Task: estimate the HSE06 result for HgCd<sub>3</sub>S<sub>2</sub>Se<sub>2</sub> in Pmm2, No. 25 (on the lattice of HgMg3S2Se2).
Answer: calculated bandgap 1.40 eV

Task: estimate the LDA result for Mg<sub>2</sub>Cd<sub>2</sub>STe<sub>3</sub> in Cm, No. 8 (-3.6% biaxial strain in the (001) plane).
Answer: calculated bandgap 1.02 eV

Q: What does LDA give for Zn<sub>2</sub>HgSe<sub>2</sub>Te in Cm, No. 8?
A: The calculated bandgap is 0.00 eV.

Task: estimate the AM05 result for TiS2 in Pca21 (on the lattice of HfS2).
Answer: calculated bandgap 0.33 eV
In the lab, unstrained TiS2 (1T, P-3m1) shows a band gap of 0.17 eV.

Q: What does LDA (VWN) give for MnIr<sub>2</sub> in Cmmm, No. 65 (+3.6% uniaxial strain along [010])?
A: The calculated bandgap is 0.00 eV.

Task: estimate the HSE12+SOC result for cubic Sr2TiAlO6 in Fm-3m, No. 225.
Answer: calculated bandgap 0.00 eV

Task: estimate the CAM-B3LYP+SOC result for Y2Sc2AlN5 in R3m (+1% uniaxial strain along [1-100]).
Answer: calculated bandgap 3.95 eV

Task: estimate the HSE06 result for BaSe<sub>2</sub>S in P-42<sub>1</sub>m, No. 113 (-2% uniaxial strain along [100]).
Answer: calculated bandgap 1.82 eV

Q: What does HSE06 give for CV<sub>2</sub> in P-3m1, No. 164 (+5.4% shear strain between [0001] and [1-100])?
A: The calculated bandgap is 0.00 eV.
In the lab, unstrained VC0.5 (alloy, orthorhombic, Pbcn) shows a band gap of 0 eV (a metal, no gap).

Q: What does DD-r²SCANH give for CdPbS<sub>2</sub> in R3m, No. 160 (on the lattice of CdHgS2)?
A: The calculated bandgap is 1.75 eV.

Task: estimate the HSE06 result for ZrAgZnIn in Cmm2, No. 35.
Answer: calculated bandgap 0.00 eV

Q: What does PBEsol+D3(BJ) give for NaLiH<sub>4</sub>O<sub>2</sub>BrI in Pm, No. 6 (at 8 GPa)?
A: The calculated bandgap is 4.20 eV.

Q: What does LC-ωPBE+SOC give for Hg2Zn5STe6 in R3m?
A: The calculated bandgap is 4.37 eV.

Task: estimate the HSE06 result for CaLaRu<sub>4</sub>P<sub>4</sub> in Cmmm, No. 65.
Answer: calculated bandgap 0.00 eV

Task: estimate the SCAN+rVV10 result for orthorhombic tridymite (silicon(IV) oxide) in C222<sub>1</sub>, No. 20 (+1.6% uniaxial strain along [100]).
Answer: calculated bandgap 6.19 eV
In the lab, unstrained SiO2 (quartz, P3121) shows a band gap of 9.0 eV (approximate).

Task: estimate the HSE06 result for In<sub>5</sub>GaAs<sub>3</sub>PSb<sub>2</sub> in P1, No. 1.
Answer: calculated bandgap 0.33 eV